{"compound": "trigonal ordered Rb₀.₅Na₀.₅PbAs", "space_group": "No. 156", "system": "at T = 300 K", "method": "r2SCAN+rVV10", "κ-weighted median phonon group velocity for transport along the most conductive direction [km/s]": 1.1, "τ_median of heat carriers along the axis of largest κ [ps]": 12}
{"compound": "hexagonal ordered W₀.₅Mo₀.₅Te₂", "space_group": "No. 187", "system": "at T = 600 K", "method": "r2SCAN+rVV10", "median vg of heat-carrying phonons along the direction of lowest κ [km/s]": 1.2, "median phonon lifetime (heat-carrying modes, minimum-κ direction) [ps]": 65}
{"compound": "GaCrS3", "space_group": "Pnma", "system": "at 600 K", "method": "r²SCAN", "κ-weighted median phonon group velocity for transport along the most conductive direction [km/s]": 2.3, "τ_median of heat carriers along the axis of largest κ [ps]": 13}
{"compound": "tetragonal Ti₂Y₂O₅Se₂", "space_group": "No. 139", "system": "at T = 600 K", "method": "r²SCAN", "median vg of heat-carrying phonons along the direction of lowest κ [km/s]": 2.6, "median phonon lifetime (heat-carrying modes, minimum-κ direction) [ps]": 12}